Computed values

Q: What does scalar-relativistic CCSD(T) give for an isolated pair of neutral Cr and Bi atoms (lowest electronic state found, relative to the separate atoms) (remark: not checked against measurements)?
A: The energy relative to the separated atoms at R = 0.45 Å is 3533.8 eV, the energy relative to the separated atoms at R = 0.5 Å is 2573.6 eV, the energy relative to the separated atoms at R = 0.6 Å is 1410.7 eV, the energy relative to the separated atoms at R = 0.7 Å is 802.0 eV, the energy relative to the separated atoms at R = 0.8 Å is 482.5 eV and the energy relative to the separated atoms at R = 0.9 Å is 305.8 eV.

Q: What does scalar-relativistic CCSD(T) give for an isolated pair of neutral Mn and Sb atoms (lowest electronic state found, relative to the separate atoms) (remark: not checked against measurements)?
A: The energy relative to the separated atoms at R = 0.8 Å is 391.8 eV, the energy relative to the separated atoms at R = 0.9 Å is 254.9 eV, the energy relative to the separated atoms at R = 1 Å is 168.1 eV, the energy relative to the separated atoms at R = 1.1 Å is 110.5 eV, the energy relative to the separated atoms at R = 1.2 Å is 72.29 eV and the energy relative to the separated atoms at R = 1.3 Å is 47.97 eV.

Task: estimate the scalar-relativistic CCSD(T) result for an isolated Se⁰–Y⁰ atom pair (lowest electronic state found, relative to the separate atoms) (remark: not checked against measurements; less sure, as one determinant describes the pair poorly).
Answer: energy relative to the separated atoms at R = 0.5 Å 2114.9 eV and energy relative to the separated atoms at R = 1.3 Å 51.09 eV

Task: estimate the scalar-relativistic CCSD(T) result for an isolated B⁰–Cl⁰ atom pair (lowest electronic state found, relative to the separate atoms) (remark: not checked against measurements).
Answer: energy relative to the separated atoms at R = 0.7 Å 102.4 eV, energy relative to the separated atoms at R = 0.8 Å 64.58 eV, energy relative to the separated atoms at R = 0.9 Å 38.14 eV, energy relative to the separated atoms at R = 1 Å 20.77 eV, energy relative to the separated atoms at R = 1.1 Å 9.816 eV and energy relative to the separated atoms at R = 1.2 Å 3.102 eV

Q: What does scalar-relativistic LDA give for an isolated Mg⁰–Sn⁰ atom pair (lowest electronic state found, relative to the separate atoms) (remark: not checked against measurements)?
A: The energy relative to the separated atoms at R = 1.8 Å is 4.235 eV, the energy relative to the separated atoms at R = 2 Å is 1.235 eV, the energy relative to the separated atoms at R = 2.2 Å is -0.316 eV and the energy relative to the separated atoms at R = 2.4 Å is -1.035 eV.

Q: What does scalar-relativistic ωB97M-V give for the isolated neutral Re–Re diatomic system (lowest electronic state found, relative to the separate atoms) (remark: not checked against measurements)?
A: The energy relative to the separated atoms at R = 0.45 Å is 7417.9 eV, the energy relative to the separated atoms at R = 0.5 Å is 5214.9 eV, the energy relative to the separated atoms at R = 0.6 Å is 2629.5 eV, the energy relative to the separated atoms at R = 0.7 Å is 1424.6 eV, the energy relative to the separated atoms at R = 0.8 Å is 806.6 eV and the energy relative to the separated atoms at R = 0.9 Å is 468.6 eV.

Q: What does scalar-relativistic MP2 give for an isolated He⁰–Bi⁰ atom pair (lowest electronic state found, relative to the separate atoms) (remark: not checked against measurements)?
A: The energy relative to the separated atoms at R = 0.35 Å is 779.4 eV, the energy relative to the separated atoms at R = 0.4 Å is 554.0 eV, the energy relative to the separated atoms at R = 0.45 Å is 403.1 eV and the energy relative to the separated atoms at R = 0.5 Å is 300.0 eV.

Task: estimate the scalar-relativistic Hartree-Fock result for an isolated pair of neutral Sc and Tc atoms (lowest electronic state found, relative to the separate atoms) (remark: not checked against measurements).
Answer: energy relative to the separated atoms at R = 0.6 Å 897.9 eV, energy relative to the separated atoms at R = 0.7 Å 531.5 eV, energy relative to the separated atoms at R = 0.8 Å 308.9 eV, energy relative to the separated atoms at R = 0.9 Å 183.5 eV, energy relative to the separated atoms at R = 1 Å 112.2 eV and energy relative to the separated atoms at R = 1.1 Å 70.23 eV

Task: estimate the scalar-relativistic CCSD(T) result for an isolated pair of neutral Mo and Ba atoms (lowest electronic state found, relative to the separate atoms) (remark: not checked against measurements).
Answer: energy relative to the separated atoms at R = 0.8 Å 654.8 eV, energy relative to the separated atoms at R = 0.9 Å 418.2 eV, energy relative to the separated atoms at R = 1 Å 273.9 eV, energy relative to the separated atoms at R = 1.1 Å 179.4 eV, energy relative to the separated atoms at R = 1.2 Å 119.2 eV and energy relative to the separated atoms at R = 1.3 Å 78.78 eV

Task: estimate the scalar-relativistic r2SCAN result for an isolated pair of neutral Cu and Se atoms (lowest electronic state found, relative to the separate atoms) (remark: not checked against measurements).
Answer: energy relative to the separated atoms at R = 1.2 Å 35.74 eV, energy relative to the separated atoms at R = 1.3 Å 21.18 eV, energy relative to the separated atoms at R = 1.4 Å 11.93 eV, energy relative to the separated atoms at R = 1.5 Å 6.011 eV, energy relative to the separated atoms at R = 1.6 Å 2.231 eV and energy relative to the separated atoms at R = 1.8 Å -1.575 eV

Task: estimate the scalar-relativistic CCSD(T) result for an isolated S⁰–K⁰ atom pair (lowest electronic state found, relative to the separate atoms) (remark: not checked against measurements).
Answer: energy relative to the separated atoms at R = 0.15 Å 10696.3 eV, energy relative to the separated atoms at R = 0.2 Å 6139.0 eV, energy relative to the separated atoms at R = 0.25 Å 3898.1 eV, energy relative to the separated atoms at R = 0.3 Å 2697.0 eV, energy relative to the separated atoms at R = 0.35 Å 1879.3 eV and energy relative to the separated atoms at R = 0.4 Å 1330.7 eV

Task: estimate the scalar-relativistic Hartree-Fock result for an isolated Cl⁰–Nb⁰ atom pair (lowest electronic state found, relative to the separate atoms) (remark: not checked against measurements).
Answer: energy relative to the separated atoms at R = 0.6 Å 747.8 eV, energy relative to the separated atoms at R = 0.7 Å 466.0 eV, energy relative to the separated atoms at R = 0.8 Å 298.7 eV, energy relative to the separated atoms at R = 0.9 Å 192.3 eV, energy relative to the separated atoms at R = 1 Å 124.7 eV and energy relative to the separated atoms at R = 1.1 Å 81.26 eV

Task: estimate the scalar-relativistic Hartree-Fock result for an isolated Kr⁰–Sr⁰ atom pair (lowest electronic state found, relative to the separate atoms) (remark: not checked against measurements).
Answer: energy relative to the separated atoms at R = 0.3 Å 8709.8 eV, energy relative to the separated atoms at R = 0.35 Å 5881.0 eV, energy relative to the separated atoms at R = 0.4 Å 4076.3 eV, energy relative to the separated atoms at R = 0.45 Å 2949.6 eV, energy relative to the separated atoms at R = 0.5 Å 2205.8 eV and energy relative to the separated atoms at R = 0.6 Å 1185.0 eV

Q: What does scalar-relativistic ωB97M-V give for an isolated pair of neutral Sn and Lu atoms (lowest electronic state found, relative to the separate atoms) (remark: not checked against measurements)?
A: The energy relative to the separated atoms at R = 2.6 Å is -1.731 eV.

Task: estimate the scalar-relativistic MP2 result for an isolated B⁰–Re⁰ atom pair (lowest electronic state found, relative to the separate atoms) (remark: not checked against measurements).
Answer: energy relative to the separated atoms at R = 0.5 Å 581.4 eV and energy relative to the separated atoms at R = 0.6 Å 325.3 eV

Q: What does scalar-relativistic PBE0 give for an isolated Si⁰–Pt⁰ atom pair (lowest electronic state found, relative to the separate atoms) (remark: not checked against measurements)?
A: The energy relative to the separated atoms at R = 0.6 Å is 863.3 eV, the energy relative to the separated atoms at R = 0.7 Å is 510.3 eV and the energy relative to the separated atoms at R = 0.8 Å is 313.0 eV.